Computed values

Compound; Space group; System; Method; Remark; Result
gas-phase reaction Mn(CO)5 → Mn(CO)4 + CO; -; -; a collision-limit estimate on r2SCAN-D4//PBE0-D3(BJ); "not checked against measurements; a ground state's spin is unsure"; "upper bound on log10(k∞/s⁻¹) at 200 °C -3.6; upper bound on log10(k∞/s⁻¹) at 300 °C 0.2; upper bound on log10(k∞/s⁻¹) at 400 °C 2.9"
Al(CH3)2Br adspecies on the Al termination of Al3Ti(110); -; -; RPBE//rev-vdW-DF2; "the same calculation in rev-vdW-DF2 missed its lab check; an adsorbate has partly split; some starts fell apart, so it may be short-lived"; "adsorption energy (negative values indicate binding) -0.28 eV; formation energy relative to Al(s), HBr(g), CH4(g) and H2(g) -0.04 eV"
(110) facet of IrAl, Al/Ir-terminated, with adsorbed CN; -; 1.02 nm² cell; rev-vdW-DF2; -; "work function at a coverage of 7.8 per nm² 7.23 eV; Δq_Bader per adsorbate (mean, negative for electron gain) at 7.8 nm⁻² -0.76 e; work function at a coverage of 11.7 per nm² 8.77 eV; Δq_Bader per adsorbate (mean, negative for electron gain) at 11.7 nm⁻² -0.53 e"
monoclinic As2Se3; C2/m; Na_i defect; r2SCAN+rVV10; -; Bader charge of the Na atom in charge state +1 0.83 e
SF6 adsorbed on bare θ-TaN(0001), ending in Ta; -; coverage 1.12 per nm², reacted: split into SF (on Ta) and 5 × F (on Ta), 5 S-F bonds opened; r2SCAN+rVV10; "this method missed its lab check; the surface is metastable, as it has a lower form; other products may be lower"; energy change on reactive adsorption of the gas-phase molecule (negative if exothermic) -17.86 eV
gaseous WCl5(OiPr)⁻; -; doublet, anion of: pentachloro(isopropoxo)tungsten; ωB97X-D3(BJ); -; "W Hirshfeld charge 0.49 e; min. signed Hirshfeld charge on one Cl atom -0.29 e; max. Hirshfeld charge on one Cl atom -0.24 e; Hirshfeld charge q(OiPr) -0.12 e; W Hirshfeld spin population 0.78; lowest Hirshfeld spin population on a single Cl atom 0.00"
surface dissociation step CHNH2* + * → CHNH* + H* on Al/Ni-terminated NiAl(110); -; -; RPBE//rev-vdW-DF2; -; intrinsic activation energy of the surface step, from the adsorbed reactant 1.09 eV
gaseous GeI2; -; name: diiodogermylene; ωB97M-V without VV10//ωB97X-D3(BJ); not checked against measurements; mean electronic polarisability at zero frequency 16.0 Å3
gas-phase ligand exchange Mo(CH2CHCH2)Cp(CO)2 + AlH3 → MoHCp(CO)2 + AlH2(CH2CHCH2); -; -; PW6B95-D3(BJ)//ωB97X-D3(BJ); not checked against measurements; enthalpy change of the reaction at 298 K 119.1 kJ/mol
Si; -; B_Si–S_Si center, charge 0, C3v symmetry, local vibrational mode: the only one, 2-fold degenerate; PBEsol at r2SCAN's lattice; -; ω_harm (64-site cell, 1 k-point) 705 cm-1
one Ta atom on free-standing pristine monolayer InSe; -; at the transition state for passing through; r2SCAN+rVV10; -; "atom–sheet distance, measured from the sheet's mid-plane 0.65 Å; electrons lost by Ta according to Bader charge analysis 0.91 e; Hirshfeld magnetic moment of Ta 0.51 Bohr magnetons; total magnetic moment 1 Bohr magnetons; closest Ta–Se distance 2.73 Å; closest Ta–In distance 2.76 Å"
silanol-terminated SiO2 (α-cristobalite, (101) face) with 4.9 single ≡Si–OH sites per nm²; -; "N atom (in C12H16HfN; bonded to 2 H and Hf; accepting 2 H bonds from O) of the adsorbed product of the step O-Hf(MeCp)2(OMe)* + NH3 → O-Hf(MeCp)2(NH2)* + MeOH (earlier: Hf(MeCp)2Me(OMe) binds at O-H and loses Me as CH4), coverage 0.61 per nm²"; PBEsol ΔSCF on r2SCAN+rVV10 geometries; "its lab check passed, but had no case like this; the product may have lower forms"; N 1s binding energy (referenced to the vacuum level of the adsorbate-free surface, calibrated to one measured line) 403.52 eV
amorphous SiCN:H dielectric whose H atomic fraction is 39% (represented by Si36N22C28H54); -; reaction Si-C + CH3OH → Si-OCH3 + H-C of one molecule with one Si-C bond, at one 1.89 Å bond picked as typical, with the attacked Si bonded to 3 N and 1 C, and the leaving C to 2 H and 2 Si at angles of 107°, 110° and 115° to the bond; r2SCAN+rVV10; "not checked against measurements; the glass is a bond-switching model"; encounter complex energy relative to the infinitely separated molecule and glass -0.62 eV
free-standing θ-Al2O3(001) slab (C2/m) with 7 cation layers; -; indexed on a 11.8 × 2.9 × 5.6 Å cell, bare; r2SCAN+rVV10; "not checked against measurements; the k-mesh can miss a band edge"; "ionisation energy on the higher-vacuum-level side 8.63 eV; ionisation potential referenced to the lower of the two faces' vacuum levels 6.85 eV; higher-vacuum-level-side electron affinity 4.95 eV; electron affinity χ at the face with the lower vacuum level 3.18 eV; theoretical energy gap (counting any surface states) 3.67 eV"
the gas-phase dissociative ionization e⁻ + GeI4 → GeI3⁺ + I + 2 e⁻; -; -; CCSD(T)//ωB97X-D3(BJ); not checked against measurements; Eth (thermochemical, 0 K) 9.80 eV
(Sr, F) co-doped anatase TiO2 (1 Sr_Ti + 2 F_O in 16 f.u.); -; lowest arrangement found, stress-free, space group P-4m2; r2SCAN+rVV10; not checked against measurements; "ECoN(Sr) 6; maximum Sr displacement from the ideal position 0.00 Å; maximum O displacement from the ideal position 0.56 Å; maximum F displacement from the ideal position 0.82 Å"
amorphous Si3N4 with 4.3 NH2 and 4.3 NH per nm²; -; reaction N-H* + SiMe(NMe2)3 → N-SiMe(NMe2)2* + HNMe2 (SiMe(NMe2)3 = tris(dimethylamino)(methyl)silane), 1.16 nm² cell; r2SCAN+rVV10; "this method missed its lab check on barriers; its edge-sharing tetrahedra may be unusually reactive; one patch of a glass that a learned potential made; the slab has a lower form"; "surface reaction barrier starting from the adsorbed state 1.56 eV; transition-state energy referenced to the reactants at infinite separation 0.75 eV"
gaseous GaMe3(NH3); -; name: amminetrimethylgallium; binary-encounter-Bethe (BEB) theory on Hartree-Fock orbitals with an ωB97M-V threshold; not checked against measurements; "ionization rate constant Kiz for Maxwellian electrons at Te = 2 eV 5.7e-16 m³/s; ionization rate constant Kiz for Maxwellian electrons at Te = 3 eV 3.9e-15 m³/s; ionization rate constant Kiz for Maxwellian electrons at Te = 5 eV 2.3e-14 m³/s; ionization rate constant Kiz for Maxwellian electrons at Te = 10 eV 1.1e-13 m³/s"
H interstitial in 3:1:1 (In:Ga:Zn) amorphous In-Ga-Zn oxide; -; mean over samples, Fermi level at the conduction band minimum, against ½H2; HSE06; "a learned potential made the glass; the activation energy is too high, to judge by measurements"; combined formation (lowest) and long-range migration energy, E_f + Eb, in the +1 charge state 0.03 eV
clean Pt(111); -; one impact of a neutral 4 eV Xe atom, incident at 45° from the normal, on a line that passes 1.08 Å from Pt at the top and 1.87 Å from Pt at the top, slab at 0 K, depths below the host's highest atom, negative above it; r2SCAN molecular dynamics; one trajectory, not a mean; "PE gain (t = 1.3 fs) -0.07 eV; PE gain (t = 27.2 fs) -0.10 eV; PE gain (t = 53.6 fs) -0.12 eV; PE gain (t = 80.1 fs) -0.02 eV; PE gain (t = 107.4 fs) 0.49 eV; PE gain (t = 137.1 fs) 1.29 eV"
gaseous AuF2; -; name: gold difluoride; ωB97X-D3(BJ); -; "distance from central Au to ligand F 1.889 Å; F–Au–F valence angle 180 deg"
gaseous ReOCl3; -; name: trichlorooxorhenium; ωB97X-D3(BJ); -; "ZPE 0.190 eV; smallest harmonic wavenumber 73 cm-1; largest harmonic wavenumber 1078 cm-1"
InGaZnO4 (amorphous, low density, 5.24 g/cm³); -; "O vacancy (charge +1; the missing O was bonded to 2 Ga and 1 Zn; nearest metals Ga at 1.8 Å, Zn at 2.1 Å, Ga at 2.7 Å, Zn at 3.1 Å and Zn at 3.6 Å)"; r2SCAN; "not checked against measurements; a learned potential made the glass; this form is never the stable one in HSE06"; "square root of the second central moment of the full EPR spectrum due to In, Ga and H hyperfine interactions 108.6 mT; standard deviation of the full EPR spectrum due to In, Ga and H hyperfine splittings excluding the largest-contributing nucleus 10.1 mT; fractional spin participation ratio in a supercell of approximately 170 atoms 0.027"
clean Cu(111); -; reaction benzaldehyde → C7H5O* + H* (by C-H scission), 0.88 nm² cell; optB88-vdW//r2SCAN+rVV10; not checked against measurements; reaction energy to the adsorbed products, relative to the separated reactants -0.05 eV